{"formula": "In2Ga4P3Sb3", "sg": "P3m1", "xc": "r²SCAN+SOC", "ΔEf [eV/atom]": -0.30}
{"formula": "Mg3ZnGe8", "sg": "R-3m", "xc": "r2SCAN", "ΔEf [eV/atom]": 0.04}
{"formula": "CaSn2", "sg": "P-3m1", "xc": "LDA", "ΔEf [eV/atom]": -0.49}
{"formula": "SnHfO3", "sg": "R-3c, no. 167", "xc": "MS0", "ΔEf [eV/atom]": -2.57}
{"formula": "AuMgCu2", "sg": "P4/mmm, no. 123", "xc": "PET-OMAD-S (machine-learned potential)", "ΔEf [eV/atom]": -0.21}
{"formula": "Pd8SnGe", "sg": "C2/m, no. 12", "xc": "rVV10", "remark": "doubtful: it includes the strain energy of another functional's geometry", "ΔEf [eV/atom]": -0.22}
{"formula": "MgV4GaC2", "sg": "P-6m2, no. 187", "xc": "PBEsol", "ΔEf [eV/atom]": -0.45}
{"formula": "Ru2CuAl3", "sg": "Cmmm, no. 65", "xc": "HSE06", "ΔEf [eV/atom]": -0.77}
{"formula": "V4SiTe8", "sg": "F-43m, no. 216", "xc": "r2SCAN", "remark": "doubtful", "ΔEf [eV/atom]": -0.44}
{"formula": "Ba3Zr2PbO9", "sg": "P-3m1", "xc": "vdW-DF-cx", "remark": "doubtful: it includes the strain energy of another functional's geometry", "ΔEf [eV/atom]": -3.00}
{"formula": "Pb4SnS3Te2", "sg": "Imm2", "xc": "r2SCAN", "ΔEf [eV/atom]": -0.51}
{"formula": "CaSn3Se4", "sg": "Cmmm, no. 65", "xc": "r2SCAN", "ΔEf [eV/atom]": -0.86}
{"formula": "Zr6NiIn2", "sg": "P-62m, no. 189", "xc": "SevenNet-l3i5 (machine-learned potential)", "ΔEf [eV/atom]": -0.29}
{"formula": "Ga3PAs2", "sg": "Imm2, no. 44", "xc": "PBEsol", "ΔEf [eV/atom]": -0.34}
{"formula": "BaSrLa2Au4Sn4", "sg": "C2/m, no. 12", "xc": "HSE06", "ΔEf [eV/atom]": -0.84}
{"formula": "Ca3Sb2S4Te2", "sg": "R-3m, no. 166", "xc": "MACE-MPA-0+D3(BJ) (machine-learned potential)", "ΔEf [eV/atom]": -1.34}
{"formula": "zinc orthostannate", "sg": "I-42m, no. 121", "xc": "r2SCAN", "ΔEf [eV/atom]": -1.54}
{"formula": "HfZrP2S2", "sg": "Imm2, no. 44", "xc": "PBEsol", "ΔEf [eV/atom]": -1.39}
{"formula": "Hf2WCu", "sg": "P4/mmm, no. 123", "xc": "HSE06", "remark": "doubtful: it includes the strain energy of another functional's geometry", "ΔEf [eV/atom]": 0.02}
{"formula": "Pb6HgSe3Te4", "sg": "R3m, no. 160", "xc": "r²SCAN+SOC", "remark": "doubtful: it includes the strain energy of another functional's geometry", "ΔEf [eV/atom]": -0.29}
{"formula": "Pt3Si", "sg": "I4/mcm, no. 140", "xc": "r²SCAN+SOC", "ΔEf [eV/atom]": -0.46, "experiment": "Pt3Si (phase not stated): formation enthalpy -210.9 kJ/mol"}
{"formula": "Cs4Ca2Te3S", "sg": "Cm, no. 8", "xc": "PBEsol", "ΔEf [eV/atom]": -1.30}
{"formula": "Mg2Mn2SeTe3", "sg": "P-4m2", "xc": "r²SCAN+rVV10", "remark": "not the ground state", "ΔEf [eV/atom]": -0.85}
{"formula": "ScPtF6", "sg": "P-1, no. 2", "xc": "PBEsol", "ΔEf [eV/atom]": -2.45}
{"formula": "Mg2AuAg", "sg": "P4/mmm, no. 123", "xc": "PBEsol", "ΔEf [eV/atom]": -0.43}
{"formula": "CaAu2AlS4", "sg": "I-42m, no. 121", "xc": "r2SCAN", "ΔEf [eV/atom]": -0.95}
{"formula": "RbVBr6", "sg": "C2/m", "xc": "LDA", "ΔEf [eV/atom]": -1.29}
{"formula": "ZnGePAs", "sg": "Cc", "xc": "LDA", "ΔEf [eV/atom]": -0.17}
{"formula": "Pb2Zn3S2Se3", "sg": "R3m, no. 160", "xc": "PET-OMat-S (machine-learned potential)", "ΔEf [eV/atom]": -0.54}
{"formula": "CsPbSb", "sg": "P6_3mc, no. 186", "xc": "PBEsol", "ΔEf [eV/atom]": -0.32}
{"formula": "Cd2SiO4", "sg": "I-42m", "xc": "r2SCAN", "ΔEf [eV/atom]": -2.03}
{"formula": "AgGa2PTe2", "sg": "I-4m2, no. 119", "xc": "r2SCAN", "ΔEf [eV/atom]": -0.33}